Simulation summary

Compound  Case  Theory  Remark  Result
gas-phase reaction ScCp3 + H2O → ScCp2(OH) + CpH  -  r2SCAN-D4//PBE0-D3(BJ)  not checked against measurements  enthalpy change of the reaction at 298 K -37.8 kJ/mol
vapor-phase conversion of IrCl3 and CH3 into IrCl2 and CH3Cl by an abstraction mechanism  -  CCSD(T)//ωB97X-D3(BJ)  the same calculation in ωB97M-V missed its lab check on transition metals' reaction enthalpies; strong spin-orbit coupling is left out  ΔH of reaction at 298 K -103.0 kJ/mol
gas-phase reaction SiCl2(CH3)2 → SiCl2CH3 + CH3  -  ωB97M-V//PBE0-D3(BJ)  not checked against measurements  molar reaction enthalpy at 298 K 398.7 kJ/mol
gas-phase reaction AsH2(NHtBu) → AsH + tBuNH2  -  r2SCAN-D4//PBE0-D3(BJ)  not checked against measurements  enthalpy change of the reaction at 298 K 117.0 kJ/mol
gas-phase reaction Se(OiPr)2 + H2O → Se(OH)(OiPr) + iPrOH  -  r2SCAN-D4//PBE0-D3(BJ)  not checked against measurements  enthalpy change of the reaction at 298 K 16.5 kJ/mol
gas-phase reaction CoCp(CO)2 + Si(OH)(NH2)3 → Co(OSi(NH2)3)(CO)2 + CpH  second reactant: a molecular model of a silanol on nitride; surface modeled: silicon nitride  PW6B95-D3(BJ)//ωB97X-D3(BJ)  not checked against measurements; the new group bends back onto the metal, which a surface may not allow; a ground state's spin is unsure  ΔH of reaction at 298 K 78.8 kJ/mol
gas-phase reaction Ru(cyclo[CHCHCHCHN])(EtCp) + C6H5OH → Ru(OC6H5)(EtCp) + cyclo[CHCHCHCHNH]  second reactant: a molecular model of a phenolic hydroxyl; surface modeled: an oxidised carbon mask, or a resist  PBE0-D3(BJ)//ωB97X-D3(BJ)  not checked against measurements; the new group bends back onto the metal, which a surface may not allow  ΔH of reaction at 298 K 121.9 kJ/mol
gas-phase reaction Al(N(CH3)2)2Cl → Al(N(CH3)2)2 + Cl  -  ωB97M-V//PBE0-D3(BJ)  not checked against measurements  molar reaction enthalpy at 298 K 521.7 kJ/mol
OsO4 + CO → OsO3 + CO2 (O transfer, gas phase)  -  PW6B95-D3(BJ)//ωB97X-D3(BJ)  the same calculation in ωB97M-V missed its lab check on transition metals' reaction enthalpies  ΔH of reaction at 298 K -131.6 kJ/mol
the gas-phase reaction MoOCl4 + C6H5OH → Mo(OC6H5)(OH)Cl4  second reactant: a molecular model of a phenolic hydroxyl; surface modeled: an oxidised carbon mask, or a resist  r2SCAN-D4//ωB97X-D3(BJ)  not checked against measurements  ΔH of reaction at 298 K 4.9 kJ/mol
the gas-phase reaction AlCl3 → AlCl2 + Cl  -  ωB97M-V//PBE0-D3(BJ)  not checked against measurements  molar reaction enthalpy at 298 K 487.8 kJ/mol
the gas-phase reaction RhHI2 → RhI + HI  -  ωB97M-V//PBE0-D3(BJ)  not checked against measurements; unsure, as CCSD(T) disagrees; a ground state's spin is unsure; spin-orbit coupling is treated only roughly  enthalpy change of the reaction at 298 K 131.2 kJ/mol; Gibbs free energy change of the reaction at 298 K and 1 bar 92 kJ/mol; Gibbs free energy change of the reaction at 500 K and 1 bar 65 kJ/mol; Gibbs free energy change of the reaction at 700 K and 1 bar 38 kJ/mol
protonolysis reaction Al(CH3)2Cl(g) + N2H4(g) → Al(NH2NH)(CH3)Cl(g) + CH4(g)  -  PBE0-D3(BJ)//ωB97X-D3(BJ)  -  ΔH of reaction at 298 K -99.6 kJ/mol
the gas-phase reaction PhEt → cyclo[C(CH2)CHCHCHCHCH] + CH3  PhEt: ethylbenzene  optB88-vdW//PBE0-D3(BJ)  -  molar reaction enthalpy at 298 K 305.6 kJ/mol
gas-phase protolysis Ir(C2H4)2Cp + CH3OH → Ir(C2H4)2(CH3O) + CpH  -  PW6B95-D3(BJ)//ωB97X-D3(BJ)  the same calculation in ωB97M-V missed its lab check on transition metals' reaction enthalpies  ΔH of reaction at 298 K 193.2 kJ/mol
the gas-phase addition MoO2F2 + SiH2Cl2 → MoO(SiH2ClO)ClF2  -  r2SCAN-D4//ωB97X-D3(BJ)  not checked against measurements  ΔH of reaction at 298 K -60.8 kJ/mol